{"formula": "Ta at the Σ13 (510)[001] symmetric tilt grain boundary in fcc Cu", "case": "solute on the Cu site 1.9 Å away from the interface plane, boundary area of 0.98 nm² per solute atom", "xc": "DFT (r2SCAN)", "remark": "this method missed its lab check", "energy change on moving the solute from a substitutional site in bulk Cu to the segregation site [eV]": -0.31}